Crystal  Symmetry  Case  Theory  Result
D019 Ti3Ga  No. 194  -  DFT-PBEsol  isotropic shear modulus μ (Hill approximation) 55.46 GPa; polycrystalline Young's modulus (Hill) 145.3 GPa; elastic tensor component C11 192.3 GPa; elastic tensor component C12 109.2 GPa; elastic tensor component C13 73.58 GPa; elastic tensor component C33 250.6 GPa
SiGe  Pmma  -1.5% biaxial strain in the (001) plane  DFT-r2SCAN  calculated smallest direct gap 0.833 eV
Nb  -  external pressure of 4 GPa  vdW-DF-cx  density of electronic states g(E) within roughly 0.2 eV on either side of the Fermi level 1.509 states/eV per atom; average band velocity magnitude at EF 5.695 10⁵ m/s
tetragonal InGaAl2N4  No. 121  -  DFT (LDA)  average volume per atom 11.6 Å³ per atom